Computed values

* the aqueous cleavage of the Si-O bond of Si(OH)2F-OSi(OH)3 (a cluster model of SiO2) by water, no further explicit waters, etchant at 1 mol/L, associative path: B3LYP-D4/C-PCM (remark: this method missed its lab check) ΔG(lower → upper point) at T = 25 °C using the barrier-determining pair from ωB97M-V 125.8 kJ/mol
* α-cristobalite SiO2(101) with 4.9 single silanols per nm², loss peak (mostly the O-H stretch of weakly hydrogen-bonded OH bonded to Si; the higher in wavenumber of 2 such) in the infrared difference spectrum (after less before, reacting groups only, field normal to the surface, 20 cm-1 line width) of the step O-H* + Hf(OiPr)4 → O-Hf(OiPr)3* + iPrOH, 1.6 nm² cell: r²SCAN+rVV10 (remark: such values missed their lab check in r2SCAN+rVV10; the product may have lower forms) ω_harm 3773 1/cm
* diamond-cubic germanium, Bi–C defect pair (Bi_Ge–C_Ge), at the measured lattice, charge 0, spin 1/2, about C3v symmetry, nucleus: Ge with 4 Ge at 2.45 Å, 8.37 Å from the atom with the most spin, mean of 3 alike: DD-PBE0 on HSE06 geometries N↑ − N↓ in the atom's Voronoi cell 0.015 electrons
* the reaction PtO(cod)* → Pt(cod)* + O* on Pt(111), cod: 1,5-cyclooctadiene: optB88-vdW//rev-vdW-DF2 (remark: the same calculation in rev-vdW-DF2 missed its lab check) activation barrier relative to the adsorbed reactant 0.14 eV
* Hf adatom on Ti(0001): PBEsol (remark: the same calculation in r2SCAN+rVV10 missed its lab check on barriers; the program warned about an electronic state) lowest-barrier direction's hop activation energy 0.028 eV
* a-GeSe₂, reaction Ge-Se + H2S → Ge-SH + H-Se of one molecule with one Ge-Se bond, for one 2.38 Å bond taken because it yields a low product, in the glass alone before the molecule comes, the attacked Ge being bonded to 4 Se and the leaving Se to 2 Ge at an angle of 81° to that bond: r²SCAN+rVV10 (remark: a learned potential made the glass) Bader atomic charge Q of the attacked germanium centre 0.98 e, q_Bader(leaving Se) -0.49 e
* gaseous CrO2(OH)(OiPr), name: hydroxo(isopropoxo)dioxochromium: ωB97X-D3(BJ) Cr partial atomic charge (Hirshfeld) 0.80 e, Hirshfeld net atomic charge of each oxygen atom bonded only to the central chromium atom -0.30 e, Hirshfeld charge of the hydroxo ligand -0.15 e, Hirshfeld charge on the isopropoxide ligand -0.06 e
* layered hexagonal GaN co-doped with 25 cat% Mg and 8.33 cat% W, held flat, 0 GPa, Ga₃₂Mg₁₂W₄N₄₈ quasirandom supercell, single configuration: r²SCAN+rVV10 volume per cation site 22.83 Å^3, c/a 1.340
* all-amorphous ZrO₂-on-Al₂O₃ stack, O atom (bonded to 4 Zr at 2.04 to 2.30 Å; 2.4 Å from the defect's centre; 6.0 Å into the amorphous ZrO2 from the other interface) at an O vacancy (charge +1; spin moment 1 μB; 5.7 Å into the amorphous ZrO2 from the interface) in a stack: PBEsol ΔSCF on HSE06 geometries (remark: atoms' shifts narrowly missed their lab check; one small model of the interface; the mean of any spin-split line) O 1s XPS peak shift toward higher binding energy from the average position inside the amorphous ZrO₂ before the defect is introduced 0.87 eV
* 2H-MoSe2 (P63/mmc) with Fe on 4.17% of the Mo sites (6.7×10²⁰ cm⁻³), bulk layered crystal, periodic array of neutral dopants, at the undoped r2SCAN+rVV10 lattice, site symmetry mm2, no spin-orbit coupling: r²SCAN on r²SCAN+rVV10 geometries (remark: not checked against measurements; another form is close in energy, and other methods may prefer it) calculated mean energy of the minority-spin Fe d level in the gap (above the valence band edge) 0.960 eV, calculated bottom of the minority-spin Fe d level in the gap (above the valence band edge) 0.63 eV, calculated top of the minority-spin Fe d level in the gap (above the valence band edge) 1.10 eV, filling of the minority-spin Fe d level in the gap 0.0 %, share on Fe of the minority-spin Fe d level in the gap 44 %
* amorphous WO₃ with one added Co atom, mean over the most stable site of each cell: r²SCAN+rVV10 on r²SCAN geometries (remark: not checked against measurements; a learned potential made the glass) trap level Et − Ev (+3/+2) 0.97 eV
* hydroxylated rutile SnO2(110), with 4.7 terminal OH and 4.7 bridging OH per nm², reaction O-SnI3* + H2O → O-SnI2(OH)* + HI (co-reactant's ligand exchange; following O-H* + SnI4 → O-SnI3* + HI; the grafted Sn is bonded to one O and one OH of the surface), 1.29 nm² cell: RPBE//r²SCAN+rVV10 (remark: r2SCAN+rVV10 missed its lab check on barriers; sensitive to the slab's thickness; the saddle may be that of another motion) ΔE‡ relative to the adsorbed reactants 0.90 eV, relative energy of the TS (separated reactants = 0) 0.76 eV, ΔE‡_rev (adsorbed products → TS) -0.01 eV, effective barrier with desorption included (largest climb from any state to a later one along the reaction path) 0.91 eV
* 4H-carborundum [No. 186], As–Si defect pair (As_Si–Si_C), lowest formation energy configuration for each q: DD-r²SCAN (remark: not checked against measurements) relaxation volume for q = -1, EF at the VBM 20.5 Å^3, relaxation volume ΔV_rel of the -1 charge state, Fermi energy at the conduction band edge 20.1 Å^3, dΔE_f/dε for (001) in-plane biaxial strain (positive in tension), q = -1, εF = 0 at the VBM -440 meV/%, lowest slope of formation energy vs. tensile strain among defect orientations, uniaxial stress along [100], charge -1, Fermi level at the valence band maximum -254 meV/%, max ∂E_form/∂ε for [100] uniaxial stress, tension positive, maximum taken over orientations, charge state q = -1, εF = VBM -136 meV/%
* all-amorphous HfO₂-on-InGaZnO₄ stack, O atom (bonded to 1 H at 0.98 Å and 2 Ga at 1.86 to 1.90 Å; bonded to the added H; 4.2 Å into the amorphous InGaZnO4 from the interface) at a Ga vacancy with added 2 H (charge +2; spin moment 1 μB; 2.3 Å into the amorphous InGaZnO4 from the interface) in a stack: PBEsol ΔSCF on HSE06 geometries (remark: atoms' shifts narrowly missed their lab check; one small model of the interface; includes a wider rearrangement of the stack; atoms move off their sites) O 1s initial-state shift referenced to the same atom without the defect 0.80 eV, final-state term of ΔEB(O 1s) relative to the same atom in the defect-free model 0.64 eV
* diamond cubic elemental silicon, Pt–Se defect pair (Pt_Si–Se_Si), charge +1, spin 1/2, about C1 symmetry, nucleus: Pt with 3 Si at 2.32 to 2.34 Å and 1 Se at 2.52 Å, part of the defect and with the most spin: HSE06 (remark: sensitive to the k-mesh) N↑ − N↓ in the atom's Voronoi cell 0.244 electrons, s-orbital spin population in the atom's PAW sphere -0.001 electrons, net p-electron spin within the atom's projector augmented-wave sphere 0.028 electrons, atomic d spin population ρd (PAW sphere) 0.069 electrons
* the reaction Si3H8* → SiH3SiH2SiH2* + H* on Si-terminated tetragonal MoSi2(112) precovered with 6.5 Br per nm², 1.24 nm² cell: RPBE//rev-vdW-DF2 (remark: the surface itself rearranges; the layer has a lower arrangement that the search missed; the layer rearranges into a higher form than its reference, and a lower one may exist; the reactant is unbound in this method, so this means little) activation barrier relative to the adsorbed reactant 1.79 eV
* hydroxylated (-111) face of monoclinic-phase HfO₂ bearing 2.3 terminal and 2.3 bridging OH groups per square nanometer, surface O atom (bonded to 3 Hf, and to In of the adsorbate; 1.4 Å below the adsorbate-free surface's top heavy atom) beside intact adsorbed InCl3, 0.76 nm⁻² coverage: r²SCAN on r²SCAN+rVV10 geometries ground-state partial charge on O from Bader analysis -1.32 e, Bader charge on core-ionised O, counting the hole's positive charge -0.82 e
* hexagonal gallium mononitride, N–N defect pair (Nᵢ–Nᵢ), charge +1, C1 symmetry, local vibrational mode: the 2nd highest of 7, shared by the defect's N and N: HSE06 at r²SCAN's lattice harmonic vibrational wavenumber 1272 1/cm
* reaction TiO(CH3CH(CH3)O)* → Ti(CH3CH(CH3)O)* + O* on N/Ti-terminated TiN(100): RPBE//rev-vdW-DF2 activation barrier relative to the adsorbed reactant 2.40 eV
* amorphous In-Zn oxide (In:Zn = 1:3), O atom (neighbours Zn at 2.05 Å (which has 4 O), In at 2.07 Å (5 O), In at 2.15 Å (5 O), In at 2.39 Å (5 O); 3.62 Å from the defect) at an O vacancy holding one H (charge -1; as H on metal; the missing O was bonded to 2 In and 2 Zn; nearest metals Zn at 1.9 Å, In at 1.9 Å, Zn at 2.1 Å, In at 2.4 Å and Zn at 2.7 Å): LAK on r²SCAN geometries (remark: such values missed their lab check; a learned potential made the glass; it may ionize in a larger cell; metals trap two of the electrons, and in HSE06 such forms are almost never as stable as charge +1) ¹⁷O NMR quadrupolar coupling parameter C_Q 3.01 MHz, EFG tensor asymmetry 0.52
* amorphous phase of In-Ga-Zn-O with 2:1:1 cation stoichiometry, In atom (neighbours O at 2.13, 2.16, 2.17 and 2.28 Å; H at 1.75 Å; nearest metal Ga at 3.16 Å; 1.75 Å from the defect) at two interstitial H from a split H2 (charge 0; as one H on metal and a hydroxyl; the metals nearest to either H are In at 1.7 Å, Zn at 2.5 Å, Ga at 2.6 Å, In at 2.6 Å and Ga at 3.0 Å): r²SCAN ΔSCF (remark: not checked against measurements; a learned potential made the glass; the structure isn't a minimum in HSE06) In 3d core-level binding energy shift relative to the In average in the defect-free film -0.12 eV
* ordered Hf₀.₅Zr₀.₅O₂ [No. 7], Y–vacancy defect pair (Y_Hf–V_O), polar orthorhombic phase, Hf and Zr in alternate (001) planes, charge 0, spin 1/2, on the O site with 2 Hf and 1 Zr at a mean 2.11 Å, about C1 symmetry, nucleus: Hf with 6 O at 2.02 to 2.22 Å, 3.6 Å from the atom with the most spin: PBEsol on HSE06 geometries (remark: the isotropic part lacks core polarization) Hf-177 isotropic HFCC 57.6 MHz, axial part (A∥ − A_iso)/2 of the ¹⁷⁷Hf hyperfine tensor 8.09 MHz
* isolated slab of 6 cation layers cut parallel to the (100) plane of β-Ga₂O₃ (space group C2/m), 2×1 surface cell of 35 Å² with 1 Sc on Ga sites in the outermost cation layer, unterminated, Miller indices referred to a 12.2 × 3.0 × 5.8 Å cell: one-shot HSE06 on r²SCAN+rVV10 orbitals and geometries (remark: not checked against measurements; the k-mesh can miss a band edge) ionization potential (IP) at the face nearest the dopants 7.85 eV, ionization energy I of the face farther from the dopants 8.16 eV, depth of the conduction band minimum below the vacuum level of the face near the dopants 3.74 eV, χ (surface far from the dopants) 4.05 eV, calculated Eg (counting any surface states) 4.11 eV
* monoclinic zirconium(IV) oxide, Nb–vacancy defect pair (Nb_Zr–V_O), charge 0, spin 1/2, on the O site with 4 Zr at a mean 2.21 Å, about C1 symmetry, nucleus: Zr with 6 O at 2.04 to 2.25 Å, 3.46 Å from the atom with the most spin: HSE06 (remark: not checked against measurements) ⁹¹Zr nuclear quadrupole coupling constant (NQCC) -42.2 MHz, asymmetry parameter of the electric-field-gradient (EFG) tensor 0.10
* V_O defect in amorphous In-Ga-Zn oxide, In/Ga/Zn = 4/1/1, realization no. 3 of the 174-atom cell, electron chemical potential at the CBM, atomic reference ½O₂: HISS (remark: a learned potential made the glass; not checked against measurements) lowest defect formation energy over all sites, charge state +2 2.62 eV
* trigonal tellurium [No. 152], Co interstitial (Coᵢ): DD-RSH-CAM (remark: a lower state may be missing; a further charge may be stable; this method missed its lab check) most positive thermodynamically stable charge state 1 e, lower limit of the stable charge states 0.00 e
* cluster of 4 Pd atoms on a MoTe₂ monolayer: r²SCAN+rVV10 (remark: this method missed its lab check; reactions weren't searched for, so a lower one may exist) energy of the configuration with broken surface bonds relative to the lowest-energy intact one -0.86 eV
* a shorted capacitor of tetragonal (P4mm) PbTiO3 (001) between Ir(001) electrodes, 16 cation planes thick, ending in TiO2 below and PbO above, fcc Ir strained to fit the film, abrupt single-domain model: TASK on r²SCAN+rVV10 geometries (remark: not checked against measurements; carriers spilled into the film in r2SCAN+rVV10, so barriers and fields reflect a pinned band edge, not the interface; such voltages were far off in lab checks, mostly with the wrong sign) built-in potential difference at zero D field (electron SBH, top minus bottom) 0.93 V
* C-type yttrium sesquioxide, Ni on the Y site (Ni_Y), Y site with 6 O ligands, mean bond length 2.28 Å, net spin moment 2 μB when the charge is -1 and 1 μB when it is -2, metastable geometry at charge -2: HSE06 + one-dimensional multiphonon theory (remark: a real capture probably passes through an excited state; one vibration describes it poorly; other routes probably dominate; such values missed their lab check badly, and real capture can be far faster) direct multiphonon electron capture cross-section at 300 K, charge state -1 1.5e-22 cm², direct multiphonon electron capture cross-section at 450 K, charge state -1 2e-21 cm², Cn (300 K, direct multiphonon capture, defect charge q = -1 before capture) 2.4e-15 cm³/s, Ea of the electron capture cross section around 300 K, defect initially in charge state -1 0.19 eV
* In(OH)₂(H₂O)–AsH₂ + H₃O⁺(aq) (In–As acid hydrolysis, InAs cluster model), explicit solvation by 4 extra waters, 1 molar etchant, hydrolytic mechanism: ωB97M-V/C-PCM//B3LYP-D4 (remark: this method missed its lab check; the metal has fewer neighbors than in many solids, so may react far more easily than its film; the metal may hold too few waters; ωB97M-V's barriers on metals are below measured ones) activation free energy at 25 °C (largest rise from the reactants or any earlier minimum) 113.0 kJ/mol, log10 of the reaction rate per bond in 1/s from the Eyring equation at 25 °C with 1 M etchant -7.0
* cubic cadmium(II) telluride, P on the Te site (P_Te): HSE06 (remark: not checked against measurements) most positive thermodynamically stable charge state 0.00 e, lower limit of the stable charge states -1 e
* single Nb atom on freestanding 1T-TiS₂ monolayer with two S vacancies at nearest sites on opposite faces: HSE06+rVV10 on r²SCAN+rVV10 geometries (remark: not checked against measurements; the empty opening is metastable; a trap on the path costs more to leave; assumes that the spin changes freely) energy barrier for passing through the monolayer from the landing site 0.47 eV